First-principles data

formula & symmetry & system & expt. & functional & remark & surface energy γ [J m⁻²] \\
\hline
Cd2Nb2O7 & Ima2 & (110) surface & - & r²SCAN & - & 1.13 \\
triclinic As1 Br3 Cl1 S4 Sb3(001) surface & #1 & - & - & r²SCAN+rVV10 & - & 0.24 \\
hexagonal C1 In1 Ta2(0001) surface & #194 & - & - & r²SCAN & - & 1.90 \\
cubic Ga1 Ni1 Sb1(110) surface & #216 & spin-unpolarized & - & r²SCAN & - & 0.74 \\
hexagonal Ir3 Os3 W1(21$\bar{3}$0) surface & #176 & - & - & r²SCAN & - & 3.40 \\
monoclinic B7 F64 Fe1 Sb8(10$\bar{1}$) surface & #6 & - & - & r²SCAN+rVV10 & - & 0.19 \\
monoclinic Cl12 La2 Zn3(021) surface & #15 & - & - & r²SCAN+rVV10 & - & 0.28 \\
cubic Nb1 P4 Sc3(100) surface & #221 & - & - & r²SCAN & - & 0.74 \\
trigonal Cs1 Na1 O16 Sr12 Tl6(11$\bar{2}$0) surface & #156 & - & - & r²SCAN+rVV10 & - & 0.79 \\
monoclinic Co1 Pr1 Sn2(001) surface & #11 & - & - & r²SCAN & - & 1.07 \\
Ba2RhPd & P-3m1 & (10-12) surface & - & r²SCAN & - & 0.61 \\
hexagonal magnesium oxide(11$\bar{2}$2) surface & #187 & - & MgO (Fm-3m): surface energy = 1.2 J/m² (experimental) & r²SCAN & - & 2.03 \\
orthorhombic Hf2 Sn1(210) surface & #62 & - & - & r²SCAN & - & 1.52 \\
orthorhombic As4 Mg1 Zn1(133) surface & #22 & - & - & r²SCAN & may be polar & 0.64 \\
triclinic Hg4 O25 Ta4 Ti6(100) surface & #2 & - & - & r²SCAN & perhaps lowered by a distortion & 0.57 \\
tetragonal Pd2 Y3(210) surface & #127 & - & - & r²SCAN & - & 1.12 \\
monoclinic Ca1 H6 N2 O6 P2(100) surface & #14 & - & - & r²SCAN+rVV10 & - & 0.75 \\
orthorhombic antiperovskite Ca$_{3}$GeO(010) surface & #62 & - & - & r²SCAN & may be polar & 1.12 \\
tetragonal B3 Ni4 Pt1(102) surface & #140 & spin-unpolarized & - & r²SCAN & perhaps lowered by a distortion & 1.67 \\
monoclinic Cu1 N5 Si3 Zn1(10$\bar{1}$) surface & #4 & - & - & r²SCAN & may be polar & 2.06 \\
cubic Ag2 Cl4 Mg1(100) surface & #227 & - & - & r²SCAN+rVV10 & - & 0.38 \\
tetragonal Au2 Ru1 Ti2(110) surface & #139 & - & - & r²SCAN & - & 1.41 \\
cubic Hf3 Ni3 Sb4(211) surface & #220 & spin-unpolarized & - & r²SCAN & may be polar & 1.35 \\
monoclinic As10 Cs2 Na2 P2 Si11 Sn1(001) surface & #6 & - & - & r²SCAN & - & 0.26 \\
TaPt2 & Pnma & (110) surface & - & r²SCAN & - & 2.42 \\
tetragonal F4 Mg13 O28 Sb4 Zn7(001) surface & #121 & - & - & r²SCAN & - & 1.11 \\
RbLaSiO4 & Pnma & (001) surface & - & r²SCAN & - & 0.77 \\
monoclinic Al2 Fe1 Os1 Ta2(011) surface & #11 & - & - & r²SCAN & - & 2.68 \\
triclinic Bi2 Cd7 Mg16 Te23($\bar{1}$11) surface & #1 & - & - & r²SCAN & - & 0.44 \\
rhombohedral Li1 Se2 Tb1(10$\bar{1}$4) surface & #166 & - & - & r²SCAN & - & 0.45 \\
tetragonal Pb2 Se3 Sr2 Te1(001) surface & #139 & - & - & r²SCAN+rVV10 & may be polar & 0.44 \\
tetragonal Ru2 Sn1 Ta2 Te1(101) surface & #122 & - & - & r²SCAN & - & 2.09 \\